At the r2SCAN meta-GGA level, monoclinic Rb2PO3 in C2/m shows a r2SCAN gap without SOC of 4.57 eV. According to r2SCAN meta-GGA, Ba3AgNbS6 in R-3c has a r2SCAN gap without SOC of 0.93 eV.